Calculated properties

IrO₄Pd (P2/m), (101̄) surface plane by RPBE -> RPBE-calculated chlorine adsorption energy ΔE_Cl* 0.55 eV